Calculated properties

r2SCAN+rVV10 predicts that barium bismuth antimonide (BaBiSb2) (P4/mmm, no. 123) has an integrated solar absorptance A_sol of an optically flat surface of 23 %, a −Re(ε)/Im(ε) at a wavelength of 532 nm of 1.14, a reflectance at 532 nm of 71 %, a visible light transmittance of a film 10 nm thick of 31 % and a polarization contrast in reflectance at 532 nm of 0 points.

r2SCAN predicts that yttrium nickel phosphide (YNiP) (I4_1md, no. 109) has an integrated solar absorptance A_sol of an optically flat surface of 52 %, a −Re(ε)/Im(ε) at a wavelength of 633 nm of 0.17 and a reflectance at 633 nm of 50 %.

r2SCAN predicts that calcium zinc germanide (Ca2ZnGe3) (P6_3/mmc, no. 194) has an integrated solar absorptance A_sol of an optically flat surface of 52 %, a −Re(ε)/Im(ε) at a wavelength of 300 nm of 0.49, a reflectance at 300 nm of 53 %, a visible light transmittance of a film 10 nm thick of 18 % and a polarization contrast in reflectance at 300 nm of 18 points.

r2SCAN gives Ba2TlTeO6 (R-3, no. 148) an integrated solar absorptance A_sol of an optically flat surface of 80 % and a visible light transmittance of a film 200 nm thick of 30 %.